First-principles data

PET-MAD-S 1.6 (machine-learned potential) run on AlBN₂ [P4̄m2], (110) biaxial strain, ε = -0.75% finished: strain energy per atom = 1.392 meV per atom, avg. in-plane stress (+ = tension) = -3.763 GPa
r2SCAN meta-GGA run on CdS [R3m], (0001) biaxial strain, ε = +2.25% finished: strain energy per atom = 7.431 meV per atom, avg. in-plane stress (+ = tension) = 2.051 GPa
TM run on AcCuOTe [P4/nmm], ε_biax = +2% in the (001) plane, all other strains zero finished: strain energy per atom = 8.779 meV per atom, avg. in-plane stress (+ = tension) = 3.377 GPa
PET-OMat-S (machine-learned potential) run on L12 Fe₃Ga, ε_biax = +2% in the (001) plane, all other strains zero finished: strain energy per atom = 7.764 meV per atom, avg. in-plane stress (+ = tension) = 5.065 GPa
r2SCAN meta-GGA run on wurtzite MgSe [P63mc], +2% biaxial strain in the (0001) plane, other dimensions held finished: strain energy per atom = 7.315 meV per atom, avg. in-plane stress (+ = tension) = 2.139 GPa
DFT (PBEsol) run on HfNb₂N [P4/nmm], (001) biaxial strain, ε = +2% finished: strain energy per atom = 10.82 meV per atom, avg. in-plane stress (+ = tension) = 5.759 GPa
r2SCAN meta-GGA run on Ge₅Si₃ [Cm], (010) biaxial strain, ε = -1% finished: strain energy per atom = 2.638 meV per atom, avg. in-plane stress (+ = tension) = -1.975 GPa
r2SCAN+rVV10 run on orthorhombic NiGe [Pnma], uniaxial [010] strain of -3% (remark: doubtful) finished: strain energy per atom = 2.942 meV per atom
DFT (PBEsol) run on Ga2AlP3 [I-4m2], -0.75% biaxial strain in the (001) plane finished: strain energy per atom = 1.056 meV per atom, avg. in-plane stress (+ = tension) = -1.046 GPa
DFT (PBEsol) run on Cs₃RbAu₂P₂ [Pm], (001) biaxial strain, ε = -1.5% finished: strain energy per atom = 0.859 meV per atom, avg. in-plane stress (+ = tension) = -0.282 GPa
WC run on tetragonal rutile SnO₂, (100) biaxial strain, ε = +0.75% finished: strain energy per atom = 1.105 meV per atom, avg. in-plane stress (+ = tension) = 1.956 GPa
r2SCAN meta-GGA run on Y₂O₂Se [P3̄m1], under uniaxial strain of -3% in the [112̄0] direction, other dimensions fixed finished: strain energy per atom = 10.58 meV per atom, axial stress under uniaxial loading (tensile positive) = -6.517 GPa
PET-OMat-S (machine-learned potential) run on Ga₃AlPAs₃ [Pmm2], uniaxial [010] strain of +0.75% finished: strain energy per atom = 0.438 meV per atom, axial stress under uniaxial loading (tensile positive) = 0.791 GPa
PET-OMAD-S (machine-learned potential) run on CsH2I [Pmmn], +2.4% biaxial strain in the (001) plane finished: strain energy per atom = 1.824 meV per atom, avg. in-plane stress (+ = tension) = 0.388 GPa
DFT (PBEsol) run on Ga3AlAs3Sb [R3m], +3.6% shear strain between [0001] and [1-100] finished: strain energy per atom = 3.321 meV per atom, stress in shear = 1.239 GPa
SG4 run on TiIrCoGe [I4̄m2], uniaxial [001] strain of -1% finished: strain energy per atom = 1.112 meV per atom, axial stress under uniaxial loading (tensile positive) = -2.636 GPa
PET-OMat-S (machine-learned potential) run on B₃As₂Sb [P3m1], ε_biax = -2.25% in the (101̄0) plane, all other strains zero finished: strain energy per atom = 15.31 meV per atom, avg. in-plane stress (+ = tension) = -7.425 GPa
r2SCAN+D3(BJ) run on Ga₂TeS [P6₃mc], (0001) biaxial strain, ε = +1.6% finished: strain energy per atom = 4.441 meV per atom, avg. in-plane stress (+ = tension) = 1.669 GPa
r2SCAN+D3(BJ) run on ZrSe₃ [P2₁/m], (001) biaxial strain, ε = +1.5% finished: strain energy per atom = 4.103 meV per atom, avg. in-plane stress (+ = tension) = 1.784 GPa
PET-MAD-S 1.6 (machine-learned potential) run on Ag₄SnSb [P4/mmm], (110) biaxial strain, ε = +1% finished: strain energy per atom = 1.122 meV per atom, avg. in-plane stress (+ = tension) = 0.891 GPa
r2SCAN meta-GGA run on NaScPb₂O₆ [R3], (101̄0) biaxial strain, ε = +0.5% finished: strain energy per atom = 0.383 meV per atom, avg. in-plane stress (+ = tension) = 0.919 GPa
PET-OMAD-S (machine-learned potential) run on LaLuY₂O₆ [Pm], under uniaxial strain of +1% in the [100] direction, other dimensions fixed (remark: doubtful: it relaxed to a cell whose proportions differ from the given one's by over 8%) finished: strain energy per atom = 0.641 meV per atom, axial stress under uniaxial loading (tensile positive) = 1.491 GPa
DFT (PBEsol) run on Ga₃AlP₂As₂ [P3m1], uniaxial [11̄00] strain of +0.8% finished: strain energy per atom = 0.526 meV per atom, axial stress under uniaxial loading (tensile positive) = 0.984 GPa
DFT-LDA run on MgIn₂GeN₄ [I4̄2m], ε_biax = -1.5% in the (100) plane, all other strains zero finished: strain energy per atom = 6.807 meV per atom, avg. in-plane stress (+ = tension) = -5.350 GPa